Calculated properties

Formula; Space group; System; Theory; Remark; Result
ordered Hf0.25Ti0.75Si; Pmmm, No. 47; ε_[010] = +2%, uniaxial; PET-OMAD-S (machine-learned potential); -; volume 15.1 A^3/atom
Bi3SbTe6; -; 2D form, +1% uniaxial strain along the shortest lattice vector; rev-vdW-DF2; doubtful; electron affinity 4.64 eV